Computed values

Task: estimate the LDA result for the (010) surface of Cs2TiF4Cl2 (C2/m) (3.4 Å film).
Answer: ionization potential 6.87 eV